With r²SCAN+U+rVV10, we obtain for VReBr6 (space group R3) a formation enthalpy of -0.73 eV per atom.
With DFT (r2SCAN), we obtain for Zr3Fe2H8 (space group Cmmm) a formation enthalpy of -0.38 eV per atom.